First-principles data

Formula  Case  Method  Remark  Result
the aqueous cleavage of the Si-N bond of Si(NHSiH3)2(OH)-NHSiH3 (a cluster model of silicon nitride) by H3PO4  3 further explicit waters, etchant at 1 mol/L, associative path  ωB97M-V/C-PCM//B3LYP-D4  this method missed its lab check  G_rel of the 1st intermediate (adduct, T = 25 °C, referenced to separated reactants) 10.5 kJ/mol; ΔG(IM2) relative to isolated reactants (adduct, T = 25 °C) 7.1 kJ/mol; relative free energy of TS2 at 25 °C (Si-N cleavage, separated reactants taken as zero) 11.4 kJ/mol
amorphous In-Zn oxide (In:Zn = 1:2)  O atom (bonded to 4 Zn at 1.93 to 2.03 Å), defect-free, quenched sample 7  DFT-r2SCAN  such values missed their lab check; a learned potential made the glass  ¹⁷O quadrupolar coupling constant C_Q -2.68 MHz; quadrupolar asymmetry parameter η_Q 0.43
BSG dielectric containing four boron atoms per 15 silicon atoms (represented by Si₃₀B₈O₇₂)  one triplet O2 molecule, lowest-energy interstitial site of one cell, centre 3.38 Å from the nearest pristine host atom, shortest nonbonded contact O···O 3.15 Å, static configuration  r²SCAN+rVV10  the glass is a bond-switching model; the search can miss sites where the gas takes an electron or reacts  harmonic wavenumber ν̃ of the highest-frequency guest mode in a rigid glass matrix 1630 1/cm; 2nd highest harmonic frequency of the guest (host atoms fixed) 60 1/cm; harmonic wavenumber ν̃ of the 3rd highest guest mode in a rigid glass matrix 50 1/cm; 4th highest harmonic frequency from the guest-only partial Hessian 40 1/cm; 5th highest harmonic frequency from the guest-only partial Hessian 30 1/cm
decomposition of surface-bound MoO₂I₂ to surface-bound MoO₂I and I on Mo(321) with 7.2 coadsorbed CO per nm²  simulation cell of 1.11 nm² in the surface plane  rev-vdW-DF2  this method missed its lab check on clean surfaces' barriers; the layer rearranges into a higher form than its reference, and a lower one may exist; it may split as it lands; the saddle has no imaginary mode on a rigid slab; the surface itself rearranges  energy barrier for the surface reaction from the adsorbed initial state 0.10 eV